Simulation summary

diffusion Monte Carlo on cohesion (with LDA's fixed nodes, against r²SCAN) run on Sr2P2Se6 (space group P21/c) finished: DMC correction to E_coh = -0.01 eV per atom
diffusion Monte Carlo on cohesion (with LDA's fixed nodes, against r²SCAN+rVV10) run on ScSbTe3 (space group R3m) finished: DMC correction to E_coh = -0.14 eV per atom
diffusion Monte Carlo on cohesion (with LDA's fixed nodes, against r²SCAN+rVV10) run on NaCN2H (space group Pbcm) finished: DMC correction to E_coh = -0.04 eV per atom
diffusion Monte Carlo on cohesion (with LDA's fixed nodes, against r²SCAN) run on NaAlP (space group C2/m) finished: DMC correction to E_coh = -0.04 eV per atom
diffusion Monte Carlo on cohesion (with LDA's fixed nodes, against r²SCAN) run on LiSiBO4 (space group I-4) finished: DMC correction to E_coh = -0.01 eV per atom
diffusion Monte Carlo on cohesion (with LDA's fixed nodes, against r²SCAN) run on cubic BaZrO3 (space group Pm-3m) finished: DMC correction to E_coh = 0.08 eV per atom
diffusion Monte Carlo on cohesion (with LDA's fixed nodes, against r²SCAN) run on Ca5Te4S (space group Immm) finished: DMC correction to E_coh = -0.07 eV per atom
diffusion Monte Carlo on cohesion (with LDA's fixed nodes, against r²SCAN+rVV10) run on SbAsSe3 (space group P2_1/c) finished: DMC correction to E_coh = -0.16 eV per atom
diffusion Monte Carlo on cohesion (with LDA's fixed nodes, against r²SCAN) run on BaSc2O4 (space group C2/c) finished: DMC correction to E_coh = -0.12 eV per atom
diffusion Monte Carlo on cohesion (with LDA's fixed nodes, against r²SCAN+rVV10) run on Sr2(CN2)Cl2 (space group C2/m) finished: DMC correction to E_coh = -0.11 eV per atom
diffusion Monte Carlo on cohesion (with LDA's fixed nodes, against r²SCAN+rVV10) run on Ba3(AsO4)2 (space group R-3m) finished: DMC correction to E_coh = -0.14 eV per atom
diffusion Monte Carlo on cohesion (with LDA's fixed nodes, against r²SCAN+rVV10) run on NaB3S5 (space group Pna2_1) finished: DMC correction to E_coh = -0.14 eV per atom
diffusion Monte Carlo on cohesion (with LDA's fixed nodes, against r²SCAN) run on SrCaMgSi2O7 (space group P21) finished: DMC correction to E_coh = -0.02 eV per atom
diffusion Monte Carlo on cohesion (with LDA's fixed nodes, against r²SCAN) run on Sr2BN2F (space group Pnma) finished: DMC correction to E_coh = -0.08 eV per atom
diffusion Monte Carlo on cohesion (with LDA's fixed nodes, against r²SCAN) run on As2S5 (space group P-1) finished: DMC correction to E_coh = -0.07 eV per atom
diffusion Monte Carlo on cohesion (with LDA's fixed nodes, against r²SCAN+rVV10) run on As2TeSe2 (space group C2/m) finished: DMC correction to E_coh = -0.23 eV per atom
diffusion Monte Carlo on cohesion (with LDA's fixed nodes, against r²SCAN) run on Ba2B10O17 (space group P-1) finished: DMC correction to E_coh = -0.05 eV per atom
diffusion Monte Carlo on cohesion (with LDA's fixed nodes, against r²SCAN+rVV10) run on Mg4TeSe3 (space group R-3m) finished: DMC correction to E_coh = -0.14 eV per atom
diffusion Monte Carlo on cohesion (with LDA's fixed nodes, against r²SCAN) run on painite (CaAl9ZrO15(BO3)) finished: DMC correction to E_coh = 0.00 eV per atom
diffusion Monte Carlo on cohesion (with LDA's fixed nodes, against r²SCAN+rVV10) run on Rb2TeSe4 (space group C2/m) finished: DMC correction to E_coh = -0.12 eV per atom
diffusion Monte Carlo on cohesion (with LDA's fixed nodes, against r²SCAN) run on Na4Sr2SiP4 (space group Cc) finished: DMC correction to E_coh = -0.06 eV per atom
diffusion Monte Carlo on cohesion (with LDA's fixed nodes, against r²SCAN+rVV10) run on Rb2ZrTe3 (space group P2_1/c) finished: DMC correction to E_coh = -0.04 eV per atom
diffusion Monte Carlo on cohesion (with LDA's fixed nodes, against r²SCAN+rVV10) run on zinc-blende BeS (space group F-43m) finished: DMC correction to E_coh = -0.30 eV per atom
diffusion Monte Carlo on cohesion (with LDA's fixed nodes, against r²SCAN+rVV10) run on SiSeS (space group Ima2) finished: DMC correction to E_coh = -0.10 eV per atom